tantalum titanium carbide Ta3Ti2C5 (C2/m, No. 12), uniaxially strained by -1.5% along [010] / r2SCAN / N(E) within ~0.2 eV of E_F 0.286 states/eV per atom / strain energy 5.205 meV atom⁻¹ / σ (uniaxial, tension positive) -10.38 GPa
cobalt tin nitride CoSnN2 (P3m1, No. 156) / PET-OMat-S (machine-learned potential) / lowest zone-center optical phonon frequency (negative if imaginary) 79.35 cm-1